## Cu1 Ge1 Rh2 (space group Fm-3m, No. 225), N<sub>i</sub>[0], 32-atom simulation cell
TPSS results
density of states within about 0.4 eV of the Fermi level: 0.410 states/eV per atom

## Ir9 Nb2 Rh1 (space group P4/mmm, No. 123)
r2SCAN+rVV10 results
density of states within about 0.4 eV of the Fermi level: 0.762 states/eV per atom

## Ti8Co2PdSb4 (space group C2), Hf substituting for Ti, 1 in 16
DFT-PBEsol results
density of states within about 0.4 eV of the Fermi level: 0.934 states/eV per atom

## HfZrMoZn (space group P4mm)
DFT-r2SCAN results
density of states within about 0.4 eV of the Fermi level: 0.825 states/eV per atom

## Ta3 Ti1 (space group P4/mmm, No. 123), Vac<sub>Ta</sub>[0] (next to 4 Ta and 4 Ti), 32-atom simulation cell
DFT-HSE06 results
density of states within about 0.4 eV of the Fermi level: 1.138 states/eV per atom

## Ir1 Pt4 Rh5 (space group P4/mmm, No. 123), Au<sub>Rh</sub> (site 1 of 3), with 20% gold
DFT-r2SCAN results
density of states within about 0.4 eV of the Fermi level: 1.366 states/eV per atom

## N5 Nb3 V2 (space group P-6m2, No. 187)
r2SCAN+D3(BJ) results
density of states within about 0.4 eV of the Fermi level: 0.170 states/eV per atom

## Ge2 W1 (space group I4/mmm, No. 139)
DFT-HSE06 results
density of states within about 0.4 eV of the Fermi level: 0.154 states/eV per atom

## Y4As3Te (space group P63/mmc)
HISS results
density of states within about 0.4 eV of the Fermi level: 0.211 states/eV per atom

## C2 Cr2 Mo1 Nb1 (space group P4mm, No. 99), Vac<sub>Cr</sub>[0] (site 2 of 2), 24-atom simulation cell
SCAN+rVV10 results
density of states within about 0.4 eV of the Fermi level: 0.557 states/eV per atom

## F1 O1 Pu1 (space group P4/nmm, No. 129), P<sub>O</sub>, 1 out of 8
DFT-PBEsol results
remark: doubtful
density of states within about 0.4 eV of the Fermi level: 1.575 states/eV per atom
spin polarisation near the Fermi level: 100 %

## Al2 Ga1 Y1 (space group P4/mmm, No. 123), Sn<sub>Al</sub>, 1 out of 16
DFT-PBEsol results
density of states within about 0.4 eV of the Fermi level: 0.347 states/eV per atom